{"compound": "CoAl2", "space_group": "P4/mmm", "method": "r²SCAN", "bulk modulus [GPa]": 134}